BaSnBi2 (Cmcm) / r2SCAN+rVV10 / stiffness coefficient c44 3.4 GPa / stiffness coefficient c55 21.4 GPa / stiffness coefficient c66 9.3 GPa
bismuth triazide (Bi(N3)3) (P-1, No. 2) / r2SCAN+rVV10 / stiffness coefficient c11 50.4 GPa / stiffness coefficient c12 7.5 GPa / stiffness coefficient c13 13.6 GPa / stiffness coefficient c22 47.7 GPa / stiffness coefficient c23 15.4 GPa / stiffness coefficient c33 77.6 GPa
K3CaHP2O8 (C2/m, No. 12) / DFT (r2SCAN) / stiffness coefficient c11 117 GPa / stiffness coefficient c12 32.9 GPa / stiffness coefficient c13 37.5 GPa / stiffness coefficient c22 120 GPa / stiffness coefficient c23 23.7 GPa / stiffness coefficient c33 102 GPa
RhPt2Sn4 (C2/m, No. 12) / DFT (r2SCAN) / stiffness coefficient c11 232 GPa / stiffness coefficient c12 68.5 GPa / stiffness coefficient c13 71.8 GPa / stiffness coefficient c22 101 GPa / stiffness coefficient c23 91.9 GPa / stiffness coefficient c33 156 GPa
CaVF7 (P2_1/m, No. 11) / DFT (r2SCAN) / stiffness coefficient c11 49.5 GPa / stiffness coefficient c12 37.7 GPa / stiffness coefficient c13 38.1 GPa / stiffness coefficient c22 77.0 GPa / stiffness coefficient c23 56.6 GPa / stiffness coefficient c33 133 GPa
Sr6Au(CN2)2N3 (P2_12_12, No. 18) / DFT (r2SCAN) / stiffness coefficient c44 21.6 GPa / stiffness coefficient c55 20.3 GPa / stiffness coefficient c66 31.7 GPa
BaCuSb2 (Cmcm, No. 63) / r2SCAN+rVV10 / stiffness coefficient c44 23.8 GPa / stiffness coefficient c55 18.6 GPa / stiffness coefficient c66 38.4 GPa
Ca2MnVO6 (P21/m) / r2SCAN+U / stiffness coefficient c44 110 GPa / stiffness coefficient c55 67.5 GPa / stiffness coefficient c66 105 GPa / stiffness coefficient c15 26.8 GPa / stiffness coefficient c25 7.7 GPa / stiffness coefficient c35 20.5 GPa
La3InTe6 (Cmc2_1, No. 36) / r2SCAN+rVV10 / stiffness coefficient c11 74.7 GPa / stiffness coefficient c12 25.2 GPa / stiffness coefficient c13 27.2 GPa / stiffness coefficient c22 62.3 GPa / stiffness coefficient c23 22.1 GPa / stiffness coefficient c33 68.8 GPa
Ba3SrFe2O9 (P-3m1, No. 164) / r2SCAN+U / stiffness coefficient c11 205 GPa / stiffness coefficient c12 70.6 GPa / stiffness coefficient c13 61.9 GPa / stiffness coefficient c33 116 GPa / stiffness coefficient c44 69.8 GPa / stiffness coefficient c14 1.1 GPa
Y3NiAg2In3 (P-62m) / DFT (r2SCAN) / stiffness coefficient c11 134 GPa / stiffness coefficient c12 51.0 GPa / stiffness coefficient c13 71.5 GPa / stiffness coefficient c33 91.4 GPa / stiffness coefficient c44 56.2 GPa
iron(III) hypophosphite (Fe(H2PO2)3) (R-3, No. 148) / r2SCAN+rVV10 / stiffness coefficient c15 2.7 GPa